Calculated properties

* α-aluminium oxide, Ag_Al, M_tot = 1 μ_B at q = +1, M_tot = 2 μ_B at q = 0: r2SCAN mass-weighted displacement ΔQ between the charge states (+1/0) 1.25 amu^½ Å, largest displacement of an atom between the charge states (+1/0) 0.09 Å
* zinc-blende indium(III) phosphide (space group F-43m, cubic), Ru_In, M_tot = 1 μ_B at q = 0, M_tot = 2 μ_B at q = -1: HISS mass-weighted displacement ΔQ between the charge states (0/-1) 2.63 amu^½ Å, largest displacement of an atom between the charge states (0/-1) 0.14 Å
* anatase titania, Mg_Ti, M_tot = 1 μ_B at q = -1, M_tot = 0 μ_B at q = -2: HSE06 (remark: one charge is never the lowest (negative U)) mass-weighted displacement ΔQ between the charge states (-1/-2) 2.63 amu^½ Å, largest displacement of an atom between the charge states (-1/-2) 0.22 Å
* diamond cubic Si (space group Fd-3m), Sn on Si's site next to Te on Si's site, net spin 0 μB at charge +2 and 1 μB at charge +1: DD-r2SCAN mass-weighted displacement ΔQ between the charge states (+2/+1) 0.99 amu^½ Å, largest displacement of an atom between the charge states (+2/+1) 0.05 Å